{"formula": "In2GaP3", "sg": "P3m1", "xc": "r2SCAN", "formation energy per atom [eV per atom]": -0.4}
{"formula": "VCo2", "sg": "Immm", "xc": "AM05", "electronic DOS in a window of about ±0.2 eV centered on the Fermi energy [states/eV per atom]": 1.428, "average electron speed at the Fermi level [10⁵ m/s]": 2.392, "spin polarisation in the vicinity of the Fermi level [%]": -36.58, "maximum spin magnetic moment on a single atom [μ_B]": 0.773}
{"formula": "Pb2SnSTe2", "sg": "P3m1", "case": "external pressure of 3 GPa", "xc": "PBEsol", "minimum optical phonon frequency ω_min at the Γ point (imaginary modes negative) [cm^-1]": 55.33}
{"formula": "HfSiC2", "sg": "P3m1", "xc": "MN12-SX", "calculated lowest direct bandgap [eV]": 2.169}
{"formula": "Rh5Au", "sg": "P4/mmm", "xc": "HSE06", "formation energy per atom [eV per atom]": 0.1}
{"formula": "LaPdSi", "sg": "I41md", "case": "+2.25% uniaxial strain along [110]", "xc": "OFR2", "electronic DOS in a window of about ±0.2 eV centered on the Fermi energy [states/eV per atom]": 0.623, "strain-induced change in total energy [meV per atom]": 2.812, "uniaxial tensile stress (negative in compression) [GPa]": 1.903}
{"formula": "magnesium sesquicarbide", "sg": "C2/m", "xc": "PBEsol", "average volume per atom [A^3/atom]": 11}
{"formula": "SrBaO4", "sg": "C2/m", "xc": "r2SCAN+D3(BJ)-ATM", "calculated lowest direct bandgap [eV]": 2.932}
{"formula": "Ca3Hg2Ga", "sg": "P4/mmm", "xc": "HSE06", "calculated band gap [eV]": 0.0}
{"formula": "Cd2Mg2SSe3", "sg": "P3m1", "xc": "HSE06", "minimum optical phonon frequency ω_min at the Γ point (imaginary modes negative) [cm^-1]": 33.46}
{"formula": "orthorhombic tridymite (SiO2)", "sg": "C2221", "case": "+1% biaxial strain in the (100) plane", "xc": "HSE06", "first-shell Si bond distance (max.) [Å]": 1.611, "strain along the (100) plane normal [%]": 0.566}
{"formula": "Mg2HgZnSe4", "sg": "Pmm2", "xc": "r2SCAN", "Γ-point frequency of the computational cell's topmost phonon branch [cm^-1]": 290.3}
{"formula": "Sr5MgO6", "sg": "C2/m", "xc": "r2SCAN+D3(BJ)-ATM", "average volume per atom [A^3/atom]": 16}
{"formula": "PtAg3", "sg": "Pm-3m", "xc": "HSE06", "average electron speed at the Fermi level [10⁵ m/s]": 10.51}
{"formula": "Ta4CoSi", "sg": "I422", "xc": "PBEsol", "remark": "without LO-TO splitting", "maximum zone-center phonon frequency (no LO-TO splitting) [cm^-1]": 429}
{"formula": "MoPt", "sg": "Pmma", "case": "-1% axial strain in the [001] direction", "xc": "PET-MAD-S 1.6 (machine-learned potential)", "average volume per atom [A^3/atom]": 15}